a substitutional Al atom in the top layer of Rh(100) was studied in rev-vdW-DF2, where its height of Al above the clean surface's top atoms equals 0.01 Å, its displacement of Al from the lattice site equals 0.01 Å, its distance from Al to the nearest Rh equals 2.65 Å, its Bader charge of Al equals 1.48 e and its largest displacement of a host atom equals 0.02 Å.

Within rev-vdW-DF2, *CH$_{3}$CH$_{2}$CH$_{2}$ → *CH$_{3}$CHCH$_{2}$ + *H on t-WSi$_{2}$(112) (tetragonal phase, Si-terminated) (remark: not checked against measurements) is found to have a reaction energy (each species adsorbed separately) of 0.19 eV.

the elementary step *MoO → *Mo + *O on the Si-terminated (110) surface of Mo$_{5}$Si$_{3}$ was studied in harmonic transition-state theory on optB88-vdW//rev-vdW-DF2 (remark: the same calculation in rev-vdW-DF2 missed its lab check on barriers; the saddle has no imaginary mode on a rigid slab), where its log10 of the forward rate constant in s⁻¹ (200 °C) equals 4.7, its log10 of the forward rate constant in s⁻¹ (300 °C) equals 6.0, its log10 of the forward rate constant in s⁻¹ (400 °C) equals 6.9 and its log10 of the backward rate constant in s⁻¹ (300 °C, per site at unit coverages) equals 8.6.

Within HSE06 on r²SCAN geometries, an O atom (bonded to 1 In and 3 Zn; 3.88 Å from the defect) at an O vacancy (charge +2; the missing O was bonded to 1 In, 1 Ga and 1 Zn; nearest metals Ga at 2.1 Å, Zn at 2.1 Å, In at 2.5 Å, Ga at 3.0 Å and Zn at 3.4 Å) in amorphous InGaZnO4 (remark: such values missed their lab check; a learned potential made the glass; the sign means little, as η is near 1) is found to have a quadrupole coupling C_Q of ¹⁷O of -2.51 MHz.

Within r²SCAN, Pd on Si's site in zinc-blende SiGe (F-43m) (an ordered alloy, net spin 0 μB at charge 0 and 1 μB at charge -1) (remark: the same atoms are lower as another defect; the spin is unsure; this method missed its lab check) is found to have a transition level above valence band (0/-1) of 0.57 eV and a transition level below conduction band (0/-1) of 0.20 eV.

The etch step (*O)3SiBr + HCl(g) → (*O)2SiBrCl + *OH (HCl breaking the Si-O back bond) on α-cristobalite SiO2(101) with 4.9 single silanols per nm² (1.63 nm² cell) was studied in r²SCAN+rVV10 (remark: this method missed its lab check on barriers), where its activation barrier (from the adsorbed state) equals 1.71 eV, its transition-state energy (relative to the separated reactants) equals 1.37 eV and its reverse barrier equals 0.45 eV.

Within PBEsol (partly with r²SCAN force constants) + T-matrix and Boltzmann transport, a Sc dopant on an Al site in α-Al$_{2}$O$_{3}$ (neutral, 1e20 defects/cm³) (remark: the same calculation in r2SCAN missed its lab check) is found to have a mean phonon-defect scattering rate from the force-constant change alone (2 THz) of 0.16 ns⁻¹, a mean phonon-defect scattering rate from the force-constant change alone (3 THz) of 0.88 ns⁻¹, a mean phonon-defect scattering rate from the force-constant change alone (4 THz) of 3.2 ns⁻¹, a mean phonon-defect scattering rate from the force-constant change alone (6 THz) of 38 ns⁻¹, a mean phonon-defect scattering rate from the force-constant change alone (8 THz) of 75 ns⁻¹ and a mean phonon-defect scattering rate from the force-constant change alone (12 THz) of 66 ns⁻¹.

A Ge atom (bonded to 2 O at 1.76 to 1.82 Å and 2 Ge at 2.41 to 2.52 Å; 0.5 Å into the Ge from the interface) in a stack of HfO$_{2}$/Ge(001) interface was studied in PBEsol ΔSCF on HSE06 geometries (remark: atoms' shifts narrowly missed their lab check; one small model of the interface), where its core-level Ge 2p binding-energy shift (relative to the mean line inside the Ge) equals 0.73 eV, its initial-state part of the Ge 2p shift (relative to the mean line inside the Ge) equals 0.18 eV and its final-state (screening) part of the Ge 2p shift (relative to the mean line inside the Ge) equals 0.55 eV.